DFT results

PBEsol on r2SCAN+rVV10 geometries gives a free-standing wurtzite (P6_3mc) ZnO(10-10) slab with 6 cation layers ((2×1) slab cell, clean, 1 In-for-Zn and 1 N-for-O substitutions per 34 Å² surface unit cell, dopants in the subsurface cation layer (second from the surface)) (remark: the same calculation in r2SCAN+rVV10 missed its lab check) a segregation energy of indium relative to the middle of the film, negative if favourable of -0.114 eV per In.

LDA on r2SCAN+rVV10 geometries gives a free-standing (100) film of 6 cation layers cut from polar orthorhombic (Pca21) HfO2 (polar axis c, 1×2 cell, bare, doped with 2 In for Hf and 1 O vacancy per 51 Å² cell, dopants in the second cation layer) (remark: the same calculation in r2SCAN+rVV10 missed its lab check; the doped film is only metastable with the dopants in the middle; includes a rearrangement of a face with the dopants in the middle) a segregation energy of indium relative to the middle of the film, negative if favourable of -0.177 eV per In.